Computed values

conversion of surface-bound cyclo[C(CHC)CHCHCHCH] to cyclo[C(CHC)CCHCHCH] by O adatoms, with OH* as co-product, on Ru(0001) by harmonic transition-state theory on rev-vdW-DF2 (remark: this method missed its lab check on barriers) => common logarithm of the rate constant of the forward reaction in s⁻¹ per site, at 200 °C and unit coverages -6.4, common logarithm of the rate constant of the forward reaction in s⁻¹ per site, at 300 °C and unit coverages -3.1, common logarithm of the rate constant of the forward reaction in s⁻¹ per site, at 400 °C and unit coverages -0.7, log10 of the site-normalized backward rate constant in s⁻¹ at unit coverages, 300 °C 7.7
the gas-phase dissociative ionization e⁻ + GeF4(PH3) → GeF3(PH3)⁺ + F + 2 e⁻ by r²SCAN-D4//ωB97X-D3(BJ) (remark: not checked against measurements) => thermochemical threshold at 0 K 12.21 eV